monoclinic BaGe3TeSe3 [Cm]
functional: GGA-PBEsol
remark: doubtful: the cell and its end members may not have kept one structure
formation energy referenced to the Pm phases of BaGe3Se4 and BaGe3Te4: 35.27 meV atom⁻¹